formula	space group	system	method	remark	result
monoclinic RuCoSi2	#4	-	PBEsol	-	DOS within ~0.2 eV of E_F 0.598 states/eV per atom; spin polarization near the Fermi level -12.54 %; highest spin magnetic moment among all atomic sites 0.555 Bohr magnetons
trigonal MnCo2	#164	-	PBEsol	-	DOS at E_F 1.554 states/eV per atom; mean carrier speed at the Fermi energy 2.878 10⁵ m/s
CuAu-type GaInAs2	-	+0.5% (001) biaxial strain	LDA	without LO-TO splitting	maximum zone-center phonon frequency (no LO-TO splitting) 242 cm-1
rhombohedral TiNbC2	#166	-	PBEsol	-	basal-plane resistivity scaling figure of merit (ρ_0λ) 10.11 10⁻¹⁶ Ω m²; ρ_0λ along c 9.684 10⁻¹⁶ Ω m²